Calculated properties

formula & case & theory & remark & result \\
\hline
a-In–Ga–Zn–O with cation ratio In:Ga:Zn = 1:3:6 & Zn atom (bonded to 3 O; to 4 O without the defect; 2.88 Å from the defect) at an O vacancy holding one H (charge -1; as H on metal; the missing O was bonded to 1 Ga and 3 Zn; nearest metals Zn at 1.5 Å, Ga at 1.7 Å, Zn at 2.0 Å, Zn at 2.3 Å and Ga at 3.4 Å) & r²SCAN & not checked against measurements; a learned potential made the glass; metals trap two of the electrons, and in HSE06 such forms are almost never as stable as charge +1; without the cell's charged background, about 0.2 eV higher per unit of positive charge; with the core hole its sign may differ & Zn 1s binding energy shift in the initial-state approximation, relative to the Zn mean in the pristine film 0.71 eV; initial-state Zn 1s core-level binding energy shift relative to the same atom in the defect-free structure 0.34 eV \\
bare (111) slab of bixbyite-phase In2O3 & Si atom (in F3Si; bonded to 3 F, and to O of the surface) of reacted SiF4 (split into F3Si (on O) and F (on In)), θ = 0.56 nm⁻² & r²SCAN on r²SCAN+rVV10 geometries & other products may be lower & ground-state QTAIM charge of Si 3.25 e; net Bader charge of the core-ionized silicon atom, core-hole charge included 3.56 e; ΔN_Bader of the adsorbate (core-hole state minus ground state, overestimates charge transfer) 0.31 \\
amorphous ternary oxide containing indium and gallium in a mole ratio of 1 to 2 & O atom (neighbours Ga at 1.82 Å (which has 4 O), Ga at 1.84 Å (4 O); 3.78 Å from the defect) at an O vacancy (charge 0; the missing O was bonded to 2 In and 1 Ga; nearest metals In at 1.6 Å, Ga at 1.8 Å, In at 2.7 Å, Ga at 3.0 Å and Ga at 3.3 Å) & r²SCAN with a full core hole & such values missed their lab check; a learned potential made the glass & ΔE_onset (O K-edge XAS, relative to the same atom without the defect) -0.31 eV; O K-edge NEXAFS centroid shift referenced to the same atom without the defect -0.19 eV \\
gaseous MoOBr & name: bromooxomolybdenum & G0W0@ωB97X-D3(BJ)//ωB97X-D3(BJ) & not checked against measurements & binding energy of the occupied level numbered 7 from the HOMO, degenerate sets counted once 11.8 eV; binding energy of the occupied level numbered 8 from the HOMO, degenerate sets counted once 12.1 eV; binding energy of the occupied level numbered 9 from the HOMO, degenerate sets counted once 13.6 eV; binding energy of the occupied level numbered 10 from the HOMO, degenerate sets counted once 13.8 eV; binding energy of the occupied level numbered 11 from the HOMO, degenerate sets counted once 14.3 eV; binding energy of the occupied level numbered 12 from the HOMO, degenerate sets counted once 23.8 eV \\
AlH(CH3) on Al-terminated θ-CuAl2(001) with 6.8 preadsorbed I atoms per nm² & surface cell area 1.46 nm² & optB88-vdW//rev-vdW-DF2 & the same calculation in rev-vdW-DF2 missed its lab check on clean surfaces; the surface itself rearranges & ΔE_form with Al(s) and CH4(g) as reference states -0.52 eV \\
amorphous ternary oxide containing gallium and zinc in a mole ratio of 1 to 2 & O atom (bonded to 1 Ga and 2 Zn; 3.94 Å from the defect) at an O vacancy (charge +2; the missing O was bonded to 1 Ga and 2 Zn; nearest metals Zn at 2.4 Å, Ga at 2.4 Å, Zn at 3.0 Å, Zn at 3.2 Å and Zn at 3.5 Å) & LAK on r²SCAN geometries & such values missed their lab check; a learned potential made the glass & ¹⁷O quadrupole coupling C_Q (eQV_zz/h) 3.68 MHz \\
Ge dangling bond (backed by two Si and one Ge) with added OH near the interface of SiO2 on relaxed Si0.5Ge0.5(001) & Si0.5Ge0.5 side of interface 2, d = 0.5 Å & HSE06 & one site in one model; the site was built around H, so may be tight; a lower structure may be missing; not checked against measurements & passivation reaction energy (exothermic negative), exchanging atoms with O2 and H2 gas molecules, Fermi level at mid-gap of Si0.5Ge0.5 -3.01 eV; ΔE_pass for H2O → 1/2 H2 passivation (exothermic < 0), EF at midgap of Si0.5Ge0.5 -0.39 eV \\
AlH(CH3)2F* + RuF4* → Ru(CH3)F4* + AlH(CH3)F* step on the (110) surface of RuAl with mixed Al/Ru termination & - & rev-vdW-DF2 & this method missed its lab check; only an estimate, as no saddle converged & transition-state energy relative to the separately adsorbed reactants 1.07 eV \\